According to r2SCAN+U, BeNiGe₂O₆ (No. 15) has a mean Bader charge (Be) of 1.77 e, a mean Bader charge (Ni) of 1.37 e, a mean Bader charge (Ge) of 2.51 e and a mean Bader charge (O) of -1.36 e.

At the r2SCAN+rVV10 level, Ba₅Bi₃O (No. 140) shows a largest spin moment within a sphere of 0.22 μB and a best other order less best altermagnet of -12 meV per magnetic atom.